Computed values

With TASK, we obtain for the C interstitial at SiO2/4H-SiC interfaces on the two polar faces (4H-SiC(000-1)/a-SiO2, C face, interface 2, 4.5 Å into a-SiO2, with 1 O + 1 Si nearest neighbours in charge state +2 and 1 O + 2 Si in charge state -2) (remark: one site in one model; one charge is only metastable; includes a wider rearrangement of the stack; not converged with the cell's size; the same calculation in HSE06 missed its lab check) an ε(+2/+1) − E_VBM, 4H-SiC of -0.05 eV.